DFT results

O at infinite dilution in C4Ti3V [Cmmm, no. 65] was studied in r2SCAN, where its heat of solution of O on C's site equals -4.23 eV, its heat of solution of O on C's site at saturation equals 0.12 eV and its change of volume by one atom of O on C's site equals 0.9 Å³.

O at infinite dilution in CGaZr2 [P6_3/mmc, no. 194] was studied in r2SCAN, where its heat of solution of O on C's site equals -5.06 eV, its heat of solution of O on C's site at saturation equals 0.72 eV and its change of volume by one atom of O on C's site equals -4.1 Å³.

Within r2SCAN, O at infinite dilution in C3Si2Ti5 [R-3m, no. 166] is found to have a heat of solution of O on C's site of -4.47 eV, a heat of solution of O on C's site at saturation of 0.63 eV and a change of volume by one atom of O on C's site of -2.6 Å³.

Within r2SCAN, a dilute O solute in Hf2TiC3 [P-3m1] is found to have a heat of solution of O on C's site of -5.50 eV, a heat of solution of O on C's site at saturation of -0.21 eV and a change of volume by one atom of O on C's site of -0.3 Å³.

Within r2SCAN, O at infinite dilution in C2Ta2V [R-3m, no. 166] is found to have a heat of solution of O on C's site of -2.83 eV, a heat of solution of O on C's site at saturation of 1.32 eV and a change of volume by one atom of O on C's site of 0.4 Å³.

Within PBEsol, O at infinite dilution in C2SiV3 [P6_3/mmc, no. 194] is found to have a heat of solution of O on C's site of -2.41 eV, a heat of solution of O on C's site at saturation of 1.65 eV and a change of volume by one atom of O on C's site of 1.9 Å³.

O at infinite dilution in C3Nb2Ti [C2/m, no. 12] was studied in r2SCAN, where its heat of solution of O on C's site equals -3.53 eV, its heat of solution of O on C's site at saturation equals 0.46 eV and its change of volume by one atom of O on C's site equals 0.7 Å³.

Within r2SCAN, a dilute O solute in Ti2SiC [P63/mmc] is found to have a heat of solution of O on C's site of -4.29 eV, a heat of solution of O on C's site at saturation of 0.81 eV and a change of volume by one atom of O on C's site of -2.7 Å³.

A dilute O solute in Ti3SiC2 [P63/mmc] was studied in r2SCAN, where its heat of solution of O on C's site equals -4.56 eV, its heat of solution of O on C's site at saturation equals 0.61 eV and its change of volume by one atom of O on C's site equals -3.1 Å³.